DFT results

α-gallium nitride, pair made of Li at an interstitial site and a Fe atom occupying a Ga lattice site (Liᵢ–Fe_Ga), charge +1, spin 5/2, about Cs symmetry, nucleus: N with 3 Ga at 1.94 to 1.95 Å and 1 Fe at 1.96 Å, 1.96 Å from the atom with the most spin, mean of 2 alike by r2SCAN on HSE06 geometries (remark: in a test radical the isotropic part was over 25% off the all-electron value) -> a_iso(¹⁴N) 6.11 MHz, axial part b of the ¹⁴N hyperfine interaction (A∥ = a_iso + 2b) 1.06 MHz
w-aluminum nitride, pair made of a Hf atom occupying an Al lattice site and a Ca atom occupying an Al lattice site (Hf_Al–Ca_Al), charge +1, spin 1/2, about C1 symmetry, nucleus: N with 3 Al at 1.90 to 1.94 Å and 1 Ca at 2.19 Å, with the most spin by HSE06 -> atomic p spin population ρp (PAW sphere) 0.494 electrons
polar Pca2₁ Hf₀.₅Zr₀.₅O₂ containing Ag on 6.25% of cation sites together with compensating O-site vacancies on 4.69% of O sites, stress-free, single Hf₁₅Zr₁₅Ag₂O₆₁ special quasirandom structure, collective polarization reversal through the nonpolar tetragonal intermediate by r²SCAN (remark: not checked against measurements; the tetragonal structure is distorted) -> activation barrier for ferroelectric switching 15.6 meV per formula unit, relative energy of the reversed state (initial state = 0, dopants not redistributed) 13.1 meV per formula unit, half of the polarisation reversal 2P_s along the c-axis 33.3 μC/cm²
monoclinic HfO₂ of space group P21/c doped with Y at a 3.12% cation-site fraction and H at a 1.56% anion-site fraction, zero external stress, random alloy modelled by one Hf₃₁YO₆₃H SQS by PBEsol -> average low-frequency dielectric constant at constant strain 18.0, lowest principal low-frequency permittivity at constant strain, electronic plus ionic 14.9, intermediate principal value of the clamped static dielectric tensor 18.6, maximum principal value of the clamped static dielectric tensor (constant strain) 20.5
aqueous cleavage of the Si-O bond of Si(C(CH3)3)(CH3)2-OSiH3 (a cluster model of a silylated oxide or low-k film) by water, pure water, 3 explicit water molecules added, direct reaction, no adduct formed by PBE0-D3(BJ)/SMD//B3LYP-D4 (remark: this method missed its lab check) -> reactant-complex free energy at 25 °C, referenced to the free reactants 16.6 kJ mol⁻¹, Gibbs energy of activation Δ‡G at 25 °C referenced to the separated reactants (Si–O bond making and breaking, 4 hydrogen transfers) 159.4 kJ mol⁻¹, ΔG of the product complex vs. separated reactants (25 °C) 23.6 kJ mol⁻¹
pristine Rh(111), band of the Rh-O stretch of O bonded to Mo and Rh (2 modes per cell) at the reacting site after the step MoO2Cl2 → MoO2Cl* + Cl*, in-plane cell area of 1.0 nm² by rev-vdW-DF2 (remark: such values missed their lab check in r2SCAN+rVV10; the product may have lower forms) -> intensity-weighted centroid of the harmonic frequencies 352 cm^-1
a-InZnO (In:Zn = 1:5), O atom (bonded to 4 Zn at 1.94 to 2.03 Å), defect-free, melt-quenched sample 3 by LAK on r2SCAN geometries (remark: such values missed their lab check; a learned potential made the glass) -> ¹⁷O quadrupole coupling C_Q (eQV_zz/h) -2.32 MHz
CuZn(110) slab (space group Pm3̄m, no. 221), bulk cleaved between atomic layers separated by 2.06 Å, 16.5 Å slab with Cu and Zn in each outermost layer, after relaxation in the 1×1 in-plane cell by r²SCAN -> E_vac − EF 4.81 eV
silicon (001) (clean, 2x1 reconstruction), band of the As-H stretch of AsH2 bonded to Si (the higher in wavenumber of 2 such; one mode per cell) at the reacting site after the step AsH3(g) → AsH2* + H* (at the two atoms of one dimer (bare Si and bare Sn)), in-plane cell area of 2.4 nm² by r2SCAN+rVV10 (remark: not checked against measurements; the product may have lower forms) -> absolute IR intensity A per cell (E-field perpendicular to the surface) 3.1 km/mol
transformation of HF plus SiF₃(SbH₂) into SiF₄ plus SbH₃ under aqueous conditions, 1 M undissociated species in pure water, implicit solvent only by ωB97M-V/SMD//B3LYP-D4 (remark: checked against only a few measurements; the continuum hydrates HF too weakly) -> reaction Gibbs energy ΔrG at 25 °C -95.0 kJ mol⁻¹, ΔE_rxn (electronic) -87.4 kJ mol⁻¹
zinc-blende Si₀.₅Ge₀.₅ (space group F4̄3m, no. 216), Ta atom occupying a Si lattice site (Ta_Si), an ordered alloy, charge 0, spin 1/2, about D2d symmetry, nucleus: Ge with 4 Si at 2.39 to 2.40 Å, 6.07 Å from the atom with the most spin, mean of 8 alike by r2SCAN on HSE06 geometries -> Voronoi spin population of the atom 0.002 electrons
GaN (P63mc) at a doping level of 1.2×10²¹ cm⁻³ (2.78% substitution of N by Bi), periodically doped with neutral impurities, r2SCAN cell parameters from before doping, excluding SOC by HSE06 on r2SCAN geometries (remark: not checked against measurements) -> theoretical ε̄ − EV of the second-lowest in-gap impurity band 1.24 eV, theoretical lower edge of the second-lowest in-gap impurity band relative to the valence band maximum 1.08 eV, theoretical E_top(second-lowest impurity band, in gap) − E_VBM 1.72 eV, filling of the second-lowest impurity band in the gap 100 %, on-site Bi contribution to the second-lowest impurity band in the forbidden gap 34 %, localization on the atoms neighbouring Bi of the second-lowest in-gap impurity band 19 %